Formula & Space group & Case & Functional & Remark & Result \\
\hline
CoSnO₃ & R3̄ & -1% axial strain in the [0001] direction & HSE06 & - & calculated band gap 2.74 eV \\
Sr₃Ca₃HfO₈ & C2/m & +2% axial strain in the [001] direction & B1WC & - & calculated smallest direct gap 5.281 eV \\
Ca₅Au₄Cd & P4/mmm & - & PBEsol & doubtful & density of states within about 0.2 eV of the Fermi level 0.642 states/eV per atom \\
C₃H₉ISn & P2₁/m & - & PET-OMat-S+D3(BJ) (machine-learned potential) & - & volume 13.4 Å³/atom \\
Co₄PtRh₃ & R3m & at 5 GPa & r²SCAN & - & change in volume -2.237 % \\
CrIn & Fd3̄m & - & PBEsol & - & energy of formation 0.51 eV/atom \\
Ba2MoO5 & I4mm & - & TPSS & - & mean electron mass 3.31 m_e \\
YMn₃Ga₉ & C2/m & - & PBEsol & doubtful: the run may have ended in a false, metastable or unconverged electronic or spin state & spin polarisation near the Fermi level -12.43 %; largest spin moment on one atom 1.752 μB \\
Ba2CaAu & Pmmn & - & r²SCAN & - & density of states within about 0.2 eV of the Fermi level 1.159 states/eV per atom \\
Co6CuAg & Pmm2 & - & r²SCAN & - & lattice constant a 4.115 Å; lattice constant b 5.186 Å; lattice constant c 4.402 Å; density 9.281 g/cm³; mean distance to the nearest neighbour 2.455 Å; shortest distance from Co to its first shell of neighbours 2.393 Å \\
InBi₂Se₄ & R3̄m & - & GFN1-xTB (tight binding) & - & shear modulus (Hill average) 14.96 GPa; Young's modulus (Hill average) 40.87 GPa; elastic constant C11 81.93 GPa; elastic constant C12 39.08 GPa; elastic constant C13 40.73 GPa; elastic constant C33 58.08 GPa \\
Ca2Rh & I4/mmm & - & OFR2 & - & density of states within about 0.2 eV of the Fermi level 0.528 states/eV per atom \\
CsSrSb & P63/mmc & - & HSE12 & - & calculated band gap 1.21 eV \\
InGaAl₃O₈ & Cm & - & PBEsol & - & volume 10.4 Å³/atom \\
Ta₄IrRhCo₂ & Amm2 & fixed Zr₄IrRhCo₂ cell & PBEsol & - & calculated band gap 0.00 eV \\
CaZnSi & P-6m2 & - & r²SCAN & - & volume 21.4 Å³/atom \\